DFT results

Formula & Space group & Functional & E_form [eV/atom] \\
\hline
cubic Bi2Rb & Fd-3m & r2SCAN+D3 & -0.38 \\
orthorhombic HgCs2Se2 & Pbam & HSE06, corrected for spin-orbit coupling & -1.01 \\